Compound; System; Functional; Remark; Result
Al(CH3)3Cl adsorbed on Al-terminated θ-CuAl2(001); -; rev-vdW-DF2; some starts fell apart, so it may be short-lived; "shortest bond from adsorbate C to surface Al 2.46 Å; shortest bond from adsorbate Cl to surface Al 2.35 Å; longest Al-C bond length within the adsorbate 2.04 Å; Al-Cl bond length within the adsorbate 2.42 Å"
CH3CHC(ads) on Al3Sc(111) with Al/Sc termination; -; rev-vdW-DF2; -; "shortest bond from adsorbate C to surface Al 2.05 Å; shortest bond from adsorbate C to surface Sc 2.24 Å; longest C-C bond length within the adsorbate 1.50 Å; C-H bond length within the adsorbate 1.10 Å"
CH2 adsorbed on the CH3-precovered Al-terminated RuAl(100) surface (5.6 CH3/nm²); surface cell area 1.07 nm²; rev-vdW-DF2; -; "shortest bond from adsorbate C to surface Al 2.02 Å; C-H bond length within the adsorbate 1.10 Å"